[r²SCAN] V2N (P-31m), dissolved Co, rich limits set by the pure elements or spontaneous vacancies, ignoring other compounds (remark: not checked against measurements): equilibrium activation energy for diffusion by the interstitial mechanism, relative to its most stable site (V-rich limit) = 3.20 eV, equilibrium activation energy for diffusion by the interstitial mechanism, relative to its most stable site (N-rich limit) = 4.84 eV
[PBEsol on r²SCAN geometries] VN (P-6m2), dissolved Co, rich limits set by the pure elements or spontaneous vacancies, ignoring other compounds (remark: not checked against measurements): equilibrium activation energy for diffusion by the interstitial mechanism, relative to its most stable site (V-rich limit) = 6.43 eV, equilibrium activation energy for diffusion by the interstitial mechanism, relative to its most stable site (N-rich limit) = 9.19 eV
[PBEsol on r²SCAN geometries] ZrN (Fm-3m), dissolved Ag, rich limits set by the pure elements or spontaneous vacancies, ignoring other compounds (remark: not checked against measurements): equilibrium activation energy for diffusion by the interstitial mechanism, relative to its most stable site (Zr-rich limit) = 7.00 eV, equilibrium activation energy for diffusion by the interstitial mechanism, relative to its most stable site (N-rich limit) = 9.78 eV
[r²SCAN] HfN (Fm-3m), dissolved Zn, rich limits set by the pure elements or spontaneous vacancies, ignoring other compounds (remark: not checked against measurements): equilibrium activation energy for diffusion by the interstitial mechanism, relative to its most stable site (Hf-rich limit) = 8.31 eV, equilibrium activation energy for diffusion by the interstitial mechanism, relative to its most stable site (N-rich limit) = 9.20 eV